At the PET-MAD-S 1.6 (machine-learned potential) level, MgZn2CdS2Se2 (Pm, monoclinic) shows a V/N of 23.3 Å³ per atom.
According to HSE06, PdTeSe (P2_1/c, monoclinic) (-0.8% uniaxial deformation along [010]) has a computed VBM–CBM gap of 0.00 eV.
At the M06-2X level, MgCd2ZnS4 (R3m) shows a computed smallest valence-to-conduction band gap at the same k-point of 4.941 eV.
According to r2SCAN, β-beryllia (biaxially strained by -1% in the (110) plane) has a strain perpendicular to the (110) plane of 0.522 %.
At the PBEsol level, LiScS2 (I41/amd) shows a V/N of 17.2 Å³ per atom.
At the HSE06 level, NiAs-type chromium(II) selenide (remark: not the ground state; without LO-TO splitting) shows a highest optical phonon frequency at Γ of 250 cm-1.
According to PBEsol, Fe4Pd3Pt (C222) has a ΔE_f of -0.03 eV/atom.
According to HSE06, Be2Zn3CdSe2S2Te2 (P1, triclinic) has a ΔE_f of -0.74 eV/atom.